Simulation summary

Within DFT (r2SCAN), ruthenium monosilicide (I4/mmm) is found to have a bulk elastic modulus of 242 GPa.
Sr$_3$CuO$_2$(O$_2$)$_2$ (P2$_1$/c) was studied in r²SCAN+U, where its mass density equals 4.79 g/cc and its ΔE vs. competing phases equals 20 meV atom⁻¹.
BaSr$_8$CaBe$_4$Ti$_2$N$_{12}$ (P4/nmm) was studied in DFT (r2SCAN), where its formation energy per atom equals -1.1 eV/atom.
Ag$_4$Zn$_4$Sn$_3$O$_{12}$ (R3m) was studied in DFT (r2SCAN), where its magnetic moment per atom equals 0.0 Bohr magnetons per atom.